{"compound": "RbK2Bi", "space_group": "P-6m2", "method": "r2SCAN+D4", "remark": "doubtful", "harmonic mean of the directional hole effective masses [m_0]": 1.552}
{"compound": "Tl2ZrBr6", "space_group": "C2/m, #12", "method": "GGA-PBEsol", "harmonic mean of the directional hole effective masses [m_0]": 1.258}
{"compound": "In3Al2B3P8", "space_group": "P222", "method": "MGGAC", "harmonic mean of the directional hole effective masses [m_0]": 0.305}
{"compound": "Al5As3Sb2", "space_group": "R3m", "method": "r²SCAN", "harmonic mean of the directional hole effective masses [m_0]": 0.250}
{"compound": "LiAg2VS3Se", "space_group": "Cm, #8", "method": "GGA-PBEsol", "harmonic mean of the directional hole effective masses [m_0]": 0.695, "median photon energy of the optical transitions [eV]": 4.144, "alloy formation enthalpy from the R3m parent compounds Ag3VS3Se and Li3VS3Se [meV/atom]": -12.11}
{"compound": "Ca2NF", "space_group": "Fd-3m, #227", "method": "N12", "remark": "doubtful", "harmonic mean of the directional hole effective masses [m_0]": 2.972}
{"compound": "Sb6S4Se2Te3", "space_group": "Cm", "method": "r2SCAN+rVV10", "remark": "doubtful", "harmonic mean of the directional hole effective masses [m_0]": 0.336}
{"compound": "B5PAs2Sb2", "space_group": "Imm2", "method": "MS-PBEl", "harmonic mean of the directional hole effective masses [m_0]": 0.243}